Q: What does r2SCAN meta-GGA give for the neutral Te vacancy in zinc-blende ZnTe (32-atom cell, Te-rich) (remark: doubtful: it includes the strain energy of another functional's geometry)?
A: The E_form is 3.37 eV.

Task: estimate the PET-MAD-S 1.6 (machine-learned potential) result for a neutral Si-on-Ge antisite in SnGeSi6 in P-42m (32-atom cell, from the pure elements).
Answer: E_form 0.03 eV

Task: estimate the optB88-vdW result for a neutral Se antisite on the S site (site 3 of 3) in Zr2S3Se in P3m1 (54-atom cell, from the pure elements) (remark: doubtful: it includes the strain energy of another functional's geometry).
Answer: E_form 0.66 eV

Task: estimate the GGA-PBEsol result for a neutral Si antisite on the Ge site (site 1 of 5) in SiGe in P1 (30-atom cell, Si-rich).
Answer: E_form 0.02 eV

Task: estimate the PET-OMAD-S (machine-learned potential) result for a neutral Sn antisite on the Pb site in SnPbSSe in R3m (28-atom cell, from the pure elements).
Answer: E_form 0.18 eV

Q: What does TPSS give for a neutral Hf interstitial in Hf4C3N in Pm-3m (32-atom cell, from the pure elements) (remark: doubtful: it includes the strain energy of another functional's geometry)?
A: The E_form is 11.45 eV.

Q: What does LAK give for a neutral Hf antisite on the Co site (6-fold site) in Hf4Co7Ge6 in Im-3m (34-atom cell, from the pure elements) (remark: doubtful: it includes the strain energy of another functional's geometry)?
A: The E_form is 2.00 eV.

Task: estimate the PET-MAD-S 1.6 (machine-learned potential) result for a neutral Si vacancy (site 1 of 4) in Si4Ge3Sn in Pmm2 (32-atom cell, from the pure elements).
Answer: E_form 3.69 eV

Q: What does SevenNet-l3i5 (machine-learned potential) give for a neutral N interstitial defect in beta-ZrSi in Cmcm (24-atom cell, Zr-rich)?
A: The E_form is -0.26 eV.

Q: What does GGA-PBE give for a neutral Na antisite on the Ti site in NaSr2LaTi4O12 in P-42m (40-atom cell, from the pure elements)?
A: The E_form is 10.91 eV.

Task: estimate the r2SCAN meta-GGA result for a neutral Si antisite on the Rh site in ThRhSi3 in I4mm (25-atom cell, from the pure elements).
Answer: E_form 4.25 eV

Q: What does r2SCAN meta-GGA give for a neutral Li interstitial defect in YNbO4 in P21 (24-atom cell, from the pure elements)?
A: The E_form is -0.24 eV.